First-principles data

Q: What does transition-state theory on rev-vdW-DF2//r²SCAN+rVV10 give for the reaction Hf(MeCp)2Me2 → Hf(MeCp)Me2* + MeCp* (Hf(MeCp)2Me2 = dimethylbis(methylcyclopentadienyl)hafnium) at a full inhibitor layer of butanethiol (bound by BuSH → C4H9S* + ½ H2; 6.1 per nm²), less one molecule per cell, on W (110), bare (1.48 nm² supercell, gas pressure 10 Pa) (remark: not checked against measurements; from a constrained structure, not a true saddle; the final products' energy is unknown; the inhibitors move aside, over an unknown barrier; the reference layer relaxed to a lower form; with estimated vibrations)?
A: The log10 of the net turnover frequency in s⁻¹ at 150 °C, neglecting competing reactions is -73.3, the log10 of the net turnover frequency in s⁻¹ at 250 °C, neglecting competing reactions is -59.9 and the log10 of the net turnover frequency in s⁻¹ at 350 °C, neglecting competing reactions is -50.8.

Task: estimate the transition-state theory on optB88-vdW//r²SCAN+rVV10 result for the reaction AlH3(NMe3) → AlH2(NMe3)* + H* (AlH3(NMe3) = trihydrido(trimethylamine)aluminium) on bare TiN(100) slab (1.16 nm² supercell, gas pressure 10 Pa) (remark: r2SCAN+rVV10 missed its lab check on sticking probabilities; its electronic state is in doubt; the product can fall back, so it assumes a further step that takes 1 s; with estimated vibrations).
Answer: log10 of the net turnover frequency in s⁻¹ at 150 °C, neglecting competing reactions -10.7, log10 of the net turnover frequency in s⁻¹ at 250 °C, neglecting competing reactions -8.7, log10 of the net turnover frequency in s⁻¹ at 350 °C, neglecting competing reactions -7.4 and log10 of the net turnover frequency in s⁻¹ at 450 °C, neglecting competing reactions -7.3

Task: estimate the transition-state theory on optB88-vdW//r²SCAN+rVV10 result for the reaction HfCp(OMe)3 → Hf(C5H5)(OMe)2* + OMe* (HfCp(OMe)3 = (cyclopentadienyl)trimethoxohafnium) at a full inhibitor layer of butanethiol (bound by BuSH → C4H9S* + ½ H2; 6.1 per nm²), less one molecule per cell, on Cu (111), bare (1.48 nm² supercell, gas pressure 10 Pa) (remark: not checked against measurements; a product has no bond to the surface, and might desorb; includes a rearrangement of the surface; the inhibitors move aside, over an unknown barrier; the product can fall back, so it assumes a further step that takes 1 s; with estimated vibrations).
Answer: log10 of the net turnover frequency in s⁻¹ at 150 °C, neglecting competing reactions -28.1, log10 of the net turnover frequency in s⁻¹ at 250 °C, neglecting competing reactions -25.2 and log10 of the net turnover frequency in s⁻¹ at 350 °C, neglecting competing reactions -23.7

Task: estimate the transition-state theory on HSE06-D3(BJ)//r²SCAN+rVV10 result for the reaction C6H6O3P* + H* → C6H6 + HO3P* at a full inhibitor layer of phenylphosphonic acid (bound by PhPO3H2 + OH* → PC6H6O3* + H2O; 3.4 per nm²) on a-SiO2 (4.1 OH/nm²) (cell footprint 1.45 nm²) (remark: r2SCAN+rVV10 missed its lab check on layers' densities and losses; one patch of a glass that a learned potential made; other bonds change too; the loss may only thin the layer; the slab has a lower form; with estimated vibrations).
Answer: log10 of the net turnover frequency in s⁻¹ at 150 °C, neglecting competing reactions -27.6, log10 of the net turnover frequency in s⁻¹ at 250 °C, neglecting competing reactions -19.8, log10 of the net turnover frequency in s⁻¹ at 350 °C, neglecting competing reactions -14.6 and log10 of the net turnover frequency in s⁻¹ at 450 °C, neglecting competing reactions -10.8

Task: estimate the transition-state theory on r²SCAN+rVV10 result for the reaction Cu(hfac)2 → Cu(hfac)* + hfac* (Cu(hfac)2 = bis(hexafluoroacetylacetonato)copper) at a full inhibitor layer of aniline (bound by aniline → C6H6N* + ½ H2; 1.9 per nm²) on Ru (0001), bare (1.57 nm² supercell, gas pressure 10 Pa) (remark: not checked against measurements; from a constrained structure, not a true saddle; with estimated vibrations).
Answer: log10 of the net turnover frequency in s⁻¹ at 150 °C, neglecting competing reactions 4.1, log10 of the net turnover frequency in s⁻¹ at 250 °C, neglecting competing reactions 4.0 and log10 of the net turnover frequency in s⁻¹ at 350 °C, neglecting competing reactions 4.0

Task: estimate the transition-state theory on rev-vdW-DF2//r²SCAN+rVV10 result for the reaction MoF6 → MoF5* + F* on aminated m-HfO2(001) with 3.8 bridging NH2/nm² and 3.8 bridging OH/nm² (1.06 nm² supercell, gas pressure 10 Pa) (remark: this method missed its lab check on sticking probabilities; includes a surface proton's move; other bonds change too; the product can fall back, so it assumes a further step that takes 1 s; the slab has a lower form).
Answer: log10 of the net turnover frequency in s⁻¹ at 150 °C, neglecting competing reactions 4.2, log10 of the net turnover frequency in s⁻¹ at 250 °C, neglecting competing reactions 2.2, log10 of the net turnover frequency in s⁻¹ at 350 °C, neglecting competing reactions -0.1 and log10 of the net turnover frequency in s⁻¹ at 450 °C, neglecting competing reactions -1.7